Computed values

Q: What does r2SCAN+rVV10 give for RhPtAs [Fm-3m]?
A: The density ρ is 12.93 g/cc, the formation energy with respect to competing phases is 89 meV per atom, the cohesive energy is 5.32 eV atom⁻¹ and the density of states at the Fermi level is 0.74 per eV per atom.